{"compound": "rhombohedral Bi2Se3", "space_group": "R-3m", "system": "sheet, 3 layers", "method": "r²SCAN+D3(BJ)", "hole mass (harmonic mean over directions) [m_e]": 0.770}
{"compound": "Be2BrCl3", "space_group": "Cm", "method": "rev-vdW-DF2", "hole mass (harmonic mean over directions) [m_e]": 3.323, "energy of mixing from BeCl2 and BeBr2 in the Ibam structure [meV/atom]": 2.789}
{"compound": "InGa2Al3As4P2", "space_group": "P1", "method": "PBE", "hole mass (harmonic mean over directions) [m_e]": 0.193}
{"compound": "ScInGa2Al2N6", "space_group": "Cm, No. 8", "method": "PBEsol", "hole mass (harmonic mean over directions) [m_e]": 1.411, "energy of mixing from ScGa3Al2N6 and ScIn3Al2N6 in the Cm structure [meV/atom]": 19.12}
{"compound": "Y2ScInN4", "space_group": "R-3m, No. 166", "method": "PBEsol", "hole mass (harmonic mean over directions) [m_e]": 0.538}
{"compound": "In2SeS", "space_group": "Pmn21, No. 31", "method": "PBEsol", "hole mass (harmonic mean over directions) [m_e]": 0.283, "shear modulus (Hill average) [GPa]": 19.85, "Young's modulus (Hill average) [GPa]": 49.57, "Poisson's ratio (Hill average)": 0.248, "longitudinal speed of sound in a polycrystal [km/s]": 3.196}
{"compound": "Mg2CdSe2S", "space_group": "Cmc21, No. 36", "method": "r2SCAN", "hole mass (harmonic mean over directions) [m_e]": 0.582, "energy of mixing from Cd3Se2S and Mg3Se2S in the Cmc21 structure [meV/atom]": 7.238}
{"compound": "NbMoReS6", "space_group": "Cm, No. 8", "system": "two-dimensional (2D) nanosheet, 3-layer stack", "method": "PBE", "hole mass (harmonic mean over directions) [m_e]": 1.032}
{"compound": "BaPbSSe", "space_group": "R3m, No. 160", "method": "WC", "hole mass (harmonic mean over directions) [m_e]": 0.406}
{"compound": "In2Sc4AlN7", "space_group": "Imm2, No. 44", "method": "PBE", "hole mass (harmonic mean over directions) [m_e]": 0.642}
{"compound": "In2BrI", "space_group": "Amm2, No. 38", "system": "two-dimensional (2D) nanosheet, number of layers: 1", "method": "LDA", "hole mass (harmonic mean over directions) [m_e]": 0.493}
{"compound": "MgZnCl4", "space_group": "P2/m, No. 10", "system": "two-dimensional (2D) nanosheet, 2-layer stack", "method": "PBEsol+D3(BJ)", "remark": "doubtful", "hole mass (harmonic mean over directions) [m_e]": 1.105}
{"compound": "ScAlO3", "space_group": "R3c", "method": "LDA", "hole mass (harmonic mean over directions) [m_e]": 1.075}
{"compound": "Zn3F2Br4", "space_group": "I4/mmm, No. 139", "method": "LDA", "hole mass (harmonic mean over directions) [m_e]": 1.131}
{"compound": "In4YGaAl6N12", "space_group": "P1, No. 1", "method": "PBEsol", "remark": "doubtful", "hole mass (harmonic mean over directions) [m_e]": 1.721}
{"compound": "MgZnSi2O6", "space_group": "C2/c, No. 15", "method": "mBJ", "remark": "doubtful", "hole mass (harmonic mean over directions) [m_e]": 6.088}
{"compound": "B2CS", "system": "sheet", "method": "PBEsol", "hole mass (harmonic mean over directions) [m_e]": 0.418, "highest zone-centre vibration of the computed cell [cm⁻¹]": 1018}
{"compound": "Hf2GeN4", "space_group": "Imma, No. 74", "method": "GLLB-SC", "hole mass (harmonic mean over directions) [m_e]": 0.682}
{"compound": "Bi2Sb4Se6Te3", "space_group": "C2/m, No. 12", "system": "two-dimensional (2D) nanosheet, number of layers: 1", "method": "PBEsol+D3(BJ)", "hole mass (harmonic mean over directions) [m_e]": 1.486}
{"compound": "MoSeTe", "space_group": "P-3m1", "system": "sheet, 2 layers", "method": "GLLB-SC", "hole mass (harmonic mean over directions) [m_e]": 0.730}
{"compound": "LuAP (LuAlO3)", "space_group": "R32, No. 155", "method": "mBJ", "remark": "doubtful", "hole mass (harmonic mean over directions) [m_e]": 2.442}
{"compound": "CdSnSi2O7", "space_group": "C2", "method": "PBEsol", "hole mass (harmonic mean over directions) [m_e]": 1.782}
{"compound": "Ge4SSe3", "space_group": "Pm", "method": "r²SCAN+rVV10", "hole mass (harmonic mean over directions) [m_e]": 1.156}
{"compound": "Mo2S3Se", "space_group": "Cm, No. 8", "system": "two-dimensional (2D) nanosheet, 2-layer stack", "method": "GLLB-SC", "hole mass (harmonic mean over directions) [m_e]": 1.263}
{"compound": "CsKAg2TiTe4", "space_group": "Pma2, No. 28", "method": "SCAN", "hole mass (harmonic mean over directions) [m_e]": 0.421}
{"compound": "SnGe4STe4", "space_group": "R3m, No. 160", "method": "PBE", "hole mass (harmonic mean over directions) [m_e]": 0.234}
{"compound": "Li2BaCaH6", "space_group": "Fm-3m", "method": "r2SCAN", "hole mass (harmonic mean over directions) [m_e]": 0.369}
{"compound": "SnGeS2Se2", "space_group": "Pm", "method": "PBEsol", "remark": "doubtful: the gap is so narrow that the bands may be inverted", "hole mass (harmonic mean over directions) [m_e]": 0.539}
{"compound": "Ga2Sc3AlB2N8", "space_group": "C2, No. 5", "method": "PBE", "hole mass (harmonic mean over directions) [m_e]": 1.248}
{"compound": "TiGeN2O", "space_group": "Cc", "method": "AM05", "hole mass (harmonic mean over directions) [m_e]": 1.861}
{"compound": "La4Al3GaO12", "space_group": "R-3, No. 148", "method": "PBE+D3(BJ)", "remark": "doubtful", "hole mass (harmonic mean over directions) [m_e]": 1.661}
{"compound": "Sn4S5Se3", "space_group": "Pm, No. 6", "method": "LDA", "hole mass (harmonic mean over directions) [m_e]": 0.756}